Calculated properties

r²SCAN run on Ce2IrIn8 [P4/mmm] finished: imaginary dielectric function ε_2 (interband only) at 0.5 eV = 67, imaginary dielectric function ε_2 (interband only) at 0.75 eV = 46, imaginary dielectric function ε_2 (interband only) at 1 eV = 42, imaginary dielectric function ε_2 (interband only) at 1.25 eV = 36, imaginary dielectric function ε_2 (interband only) at 1.5 eV = 29, imaginary dielectric function ε_2 (interband only) at 2 eV = 21
r2SCAN+rVV10 run on HfSc₂Sb₃ [I4/mmm] finished: imaginary dielectric function ε_2 (interband only) at 3 eV = 15, imaginary dielectric function ε_2 (interband only) at 5 eV = 8.5
r²SCAN run on NiSrGeSi₂ [I4mm] finished: imaginary dielectric function ε_2 (interband only) at 0.5 eV = 72, imaginary dielectric function ε_2 (interband only) at 0.75 eV = 37, imaginary dielectric function ε_2 (interband only) at 1 eV = 38, imaginary dielectric function ε_2 (interband only) at 1.25 eV = 21, imaginary dielectric function ε_2 (interband only) at 1.5 eV = 15, imaginary dielectric function ε_2 (interband only) at 2 eV = 17
r²SCAN run on Ga₈Ir₃Ho₃ [Immm] finished: imaginary dielectric function ε_2 (interband only) at 3 eV = 18, imaginary dielectric function ε_2 (interband only) at 5 eV = 9.6
r2SCAN+rVV10 run on Eu3O(OH)4 [P-3m1] finished: imaginary dielectric function ε_2 (interband only) at 0.5 eV = 7.5, imaginary dielectric function ε_2 (interband only) at 0.75 eV = 4.3, imaginary dielectric function ε_2 (interband only) at 1 eV = 4.1, imaginary dielectric function ε_2 (interband only) at 1.25 eV = 4.1, imaginary dielectric function ε_2 (interband only) at 1.5 eV = 2.7, imaginary dielectric function ε_2 (interband only) at 2 eV = 1.9
r²SCAN run on hexagonal close-packed Ir finished: imaginary dielectric function ε_2 (interband only) at 0.5 eV = 59, imaginary dielectric function ε_2 (interband only) at 0.75 eV = 42, imaginary dielectric function ε_2 (interband only) at 1 eV = 40, imaginary dielectric function ε_2 (interband only) at 1.25 eV = 42, imaginary dielectric function ε_2 (interband only) at 1.5 eV = 28, imaginary dielectric function ε_2 (interband only) at 2 eV = 29
r²SCAN run on SnPt₂La₂ [P4/mbm] finished: imaginary dielectric function ε_2 (interband only) at 3 eV = 14, imaginary dielectric function ε_2 (interband only) at 5 eV = 7.7
r²SCAN run on Sn₃Ru₄Mg [I4/mmm] finished: imaginary dielectric function ε_2 (interband only) at 3 eV = 9.8, imaginary dielectric function ε_2 (interband only) at 5 eV = 7.5
r²SCAN run on SnZn₂Rh₅Y₂ [P4/mbm] finished: imaginary dielectric function ε_2 (interband only) at 3 eV = 11, imaginary dielectric function ε_2 (interband only) at 5 eV = 9.6
r²SCAN run on Ni5Al6 [Immm] finished: imaginary dielectric function ε_2 (interband only) at 0.5 eV = 85, imaginary dielectric function ε_2 (interband only) at 0.75 eV = 53, imaginary dielectric function ε_2 (interband only) at 1 eV = 27, imaginary dielectric function ε_2 (interband only) at 1.25 eV = 15, imaginary dielectric function ε_2 (interband only) at 1.5 eV = 9.7, imaginary dielectric function ε_2 (interband only) at 2 eV = 8.0
r²SCAN run on PdGeTe [Pca21] finished: imaginary dielectric function ε_2 (interband only) at 3 eV = 23, imaginary dielectric function ε_2 (interband only) at 5 eV = 6.8
r²SCAN run on ZnPdY₂ [P4/mmm] finished: imaginary dielectric function ε_2 (interband only) at 0.5 eV = 56, imaginary dielectric function ε_2 (interband only) at 0.75 eV = 46, imaginary dielectric function ε_2 (interband only) at 1 eV = 31, imaginary dielectric function ε_2 (interband only) at 1.25 eV = 24, imaginary dielectric function ε_2 (interband only) at 1.5 eV = 15, imaginary dielectric function ε_2 (interband only) at 2 eV = 8.9